Simulation summary

hydroxylated monoclinic HfO2(-111), with 2.3 terminal OH and 2.3 bridging OH per nm², Hf atom (bonded to 4 N, and to O of the surface) of intact adsorbed Hf(NEt2)4, coverage 0.57 per nm²
functional: PBEsol ΔSCF on r2SCAN+rVV10 geometries
remark: not checked against measurements; at best metastable, as a reacted form is lower; less sure for a transition metal in a compound
core-level Hf 4f7/2 binding-energy shift (relative to Hf bonded to 4 N in gaseous Hf(NEt2)4): -0.19 eV